Computed values

[optB88-vdW] SrCo₂As₂ in I4/mmm, (101) face, 11.1 Å thick film: work function φ = 4.1 eV
[PBEsol] RhCo in R3̄m, (112̄0) face, 3.9 Å thick film: work function φ = 4.4 eV